According to HSE06 + SOC, hole transport in monoclinic PtGeSeS2 (space group C2/m) has a highest power factor over relaxation time (300 K) of 3.8 ×10¹⁰ W/(m K² s), a highest power factor over relaxation time (600 K) of 9.0 ×10¹⁰ W/(m K² s) and a highest power factor over relaxation time (900 K) of 14 ×10¹⁰ W/(m K² s).
According to r2SCAN + SOC, holes in Ca4Mg4Fe3H22 (space group P-43m) (remark: The holes are so heavy that they may hop rather than move in bands, which the calculation assumes) has a Seebeck coefficient at 900 K (doping 1e+18 per cm³) of 962 μV/K, a Seebeck coefficient at 900 K (doping 1e+19 per cm³) of 764 μV/K, a Seebeck coefficient at 900 K (doping 1e+20 per cm³) of 566 μV/K and a Seebeck coefficient at 900 K (doping 1e+21 per cm³) of 369 μV/K.
According to HSE06 + SOC, BaSrZnAs2 (space group Cmc21) has a undoped carriers of each sign (600 K) of 7.5e+14 per cm³ and a undoped carriers of each sign (900 K) of 5.7e+16 per cm³.
According to r2SCAN+rVV10, orthorhombic PdK2Se2 (space group Immm) (T/K = 300) has a lattice thermal conductivity within one 100 nm grain (a) of 3.9 W/(m K), a lattice thermal conductivity within one 100 nm grain (b) of 1.3 W/(m K) and a lattice thermal conductivity within one 100 nm grain (c) of 1.1 W/(m K).
At the r²SCAN level, tetragonal V2Mg2SrO8 (space group I4_1cd) shows a largest Pockels coefficient of 0.66 pm/V, a largest n3r of 4.25 pm/V and a largest n3r over the permittivity along the field of 0.32 pm/V.
According to r2SCAN+rVV10, orthorhombic Al2Sr5As6 (space group Pbam) (T/K = 300) has a frequency below which heat is carried in 100 nm grains (50%) of 58 cm-1 and a frequency below which heat is carried in 100 nm grains (90%) of 129 cm-1.
At the r²SCAN level, Ag2Al2TeS3 (space group C2) (remark: signs depend on the cell's orientation) shows a piezoelectric stress coefficient (e14) of 0.01 C/m², a piezoelectric stress coefficient (e16) of 0.19 C/m², a piezoelectric stress coefficient (e21) of 0.39 C/m², a piezoelectric stress coefficient (e22) of 0.08 C/m², a piezoelectric stress coefficient (e23) of -0.17 C/m² and a piezoelectric stress coefficient (e25) of -0.14 C/m².
According to r²SCAN, hexagonal AgY3SiS7 (space group P6_3) (T/K = 300) has a frequency below which heat is carried in 100 nm grains (50%) of 51 cm-1 and a frequency below which heat is carried in 100 nm grains (90%) of 113 cm-1.
According to r2SCAN+rVV10, monoclinic PdBr2 (space group C2/c) has an energy above hull of 21 meV/atom, a cohesive energy of 2.85 eV/atom and a density of 5.50 g/cm³. As measured, PdBr2 (P21/c) has a cohesive energy of 2.47 eV per atom (heats of formation). As measured, PdBr2 (monoclinic P2_1/c, P21/c) has a density of 5.35 g/cm³ (pyknometry).
At the r2SCAN and r2SCAN+rVV10 level, rock-salt SrS (space group Fm-3m) shows a highest polar longitudinal frequency of 293 cm-1. Measurements on it find a zone-centre LO phonon of 284 cm⁻¹ (NaCl type).
According to r2SCAN + SOC, CB electrons in orthorhombic ScOCl (space group Pmmn) has a Seebeck coefficient at 900 K (doping 1e+18 per cm³) of -813 μV/K, a Seebeck coefficient at 900 K (doping 1e+19 per cm³) of -615 μV/K, a Seebeck coefficient at 900 K (doping 1e+20 per cm³) of -417 μV/K and a Seebeck coefficient at 900 K (doping 1e+21 per cm³) of -227 μV/K.
At the r²SCAN level, fluorcaphite (SrCa4P3O12F) shows a highest phonon frequency of 1123 cm-1, a mean phonon frequency of 434 cm-1, a Debye temperature of the mean phonon frequency of 832 K, a widest phonon gap of 341 cm-1, a zero point energy of 80.7 meV/atom and an isochoric specific heat at 298 K of 0.667 J/(g K).
According to r2SCAN+U and HSE06, tetragonal MoTiNiO6 (space group P4_2nm) (remark: has imaginary modes) has an electronic permittivity of 6.64, a refractive index of 2.58, a birefringence of 0.080, a reflectance below the gap of 0.194, an electronic polarisability of 14.9 Å³ per formula unit and a highest polar longitudinal frequency of 847 cm-1.
According to r2SCAN+rVV10, orthorhombic MgSrBaTe3 (space group Pnma) (T/K = 600) has a frequency below which heat is carried in 100 nm grains (50%) of 38 cm-1 and a frequency below which heat is carried in 100 nm grains (90%) of 90 cm-1.
According to PBEsol + SOC, tetragonal Pd6ScSb (space group P4/mmm) has a resistivity rise at 300 K of 0.35 % per K, a resistivity at 77 K of 5.3 μΩ cm, a resistivity of 8nm wire along best of three axes at 300 K of 58 μΩ cm, a current weighted mean free path at 300 K of 11 nm, a Drude lifetime at 300 K of 19 fs and an electronic thermal conductivity by Wiedemann Franz at 300 K of 27 W/(m K).
According to r2SCAN + SOC, CB electrons in hexagonal perovskite Ta4Ba5O15 has a Seebeck coefficient at 300 K (doping 1e+18 per cm³) of -536 μV/K, a Seebeck coefficient at 300 K (doping 1e+19 per cm³) of -338 μV/K, a Seebeck coefficient at 300 K (doping 1e+20 per cm³) of -153 μV/K and a Seebeck coefficient at 300 K (doping 1e+21 per cm³) of -62 μV/K.
At the r2SCAN + SOC level, CB electrons in orthorhombic Y2CaF8 (space group Fmm2) shows a highest power factor over relaxation time (300 K) of 3.3 ×10¹⁰ W/(m K² s), a highest power factor over relaxation time (600 K) of 9.0 ×10¹⁰ W/(m K² s) and a highest power factor over relaxation time (900 K) of 16 ×10¹⁰ W/(m K² s).
At the r²SCAN level, orthorhombic C3H8ON2 (space group Fdd2) (remark: signs depend on the cell's orientation) shows a second-harmonic coefficient (d31) of 1.20 pm/V, a second-harmonic coefficient (d32) of 0.93 pm/V and a second-harmonic coefficient (d33) of 0.74 pm/V.
According to r²SCAN, triclinic Ti4GeSi7 (space group P-1) (T/K = 300) has a median free path (heat carriers) of 47 nm, a median speed (heat carriers) of 4.2 km/s and a median lifetime (heat carriers) of 11 ps.
According to r²SCAN, Hf3O3N2 (space group Cm) (at 600 K) has a lattice thermal conductivity of 6.8 W/(m K), an isotopically pure lattice thermal conductivity of 6.8 W/(m K), a lattice thermal conductivity in 100 nm grains of 4.3 W/(m K), a lattice thermal diffusivity of 2.5 mm²/s, an isochoric heat capacity of 2.74 MJ/(m³ K) and a heat capacity weighted anharmonic linewidth percent of frequency of 3.4.
According to HSE06 + SOC, hole transport in alpha-Zn3P2O8 has a Seebeck coefficient at 900 K (doping 1e+18 per cm³) of 820 μV/K, a Seebeck coefficient at 900 K (doping 1e+19 per cm³) of 621 μV/K, a Seebeck coefficient at 900 K (doping 1e+20 per cm³) of 423 μV/K and a Seebeck coefficient at 900 K (doping 1e+21 per cm³) of 230 μV/K.
At the r²SCAN level, Mg2GeSiN4 (space group Pmn21) (at 300 K) shows a cubic forces at classical thermal displacements percent of harmonic of 13, a four phonon percent of heat carrying phonons scattering of 2 and a tunnelling percent of conductivity of 0.00.
According to r²SCAN, perovskite ZrCaS3 (T/K = 300) has a lattice thermal conductivity (a) of 2.2 W/(m K), a lattice thermal conductivity (b) of 2.2 W/(m K) and a lattice thermal conductivity (c) of 2.0 W/(m K).
At the r2SCAN and PBEsol+U level, hexagonal VLa4OSe6 (space group P6_3mc) shows an electronic permittivity of 8.69, an ionic permittivity of 12.9, a refractive index of 2.95, a birefringence of 0.040, a reflectance below the gap of 0.244 and an electronic polarisability of 50.4 Å³ per formula unit.